DFT results

a Si dangling bond (backed by three C) near the interface of Al2O3 on 4H-SiC(0001), 0.8 Å into the 4H-SiC from interface 1, the Si face, (0001), of 4H-SiC against Al2O3, total charge 0, reaction: Si• + HCl → Si-Cl + H / HISS (remark: one path at one site in one model; the start was held apart, and is no minimum; not checked against measurements) / IS energy referenced to the separated reactants, neutral dangling bond and gas-phase HCl 1.10 eV